Computed values

LiIrPb$_2$O$_6$ (space group R3), Ga$_\text{Pb}$ center (site 2 of 2), 1 in 8 by PBEsol -> substitution energy -0.79 eV
Rb$_2$AuCl (space group R$\bar{3}$m), Br$_\text{Cl}$ center, 1 in 7 by r²SCAN -> substitution energy 0.30 eV